DFT results

Task: estimate the PBEsol result for a sheet of ZnGeS3 (remark: doubtful).
Answer: electron work function 6.7 eV

Q: What does PBE+D3(BJ) give for a neutral N interstitial defect in Al (aluminium) [Fm-3m, #225] (27-atom supercell) (remark: doubtful)?
A: The near-Fermi-level density of states (DOS, window half-width ≈ 0.4 eV) is 0.382 states/eV per atom.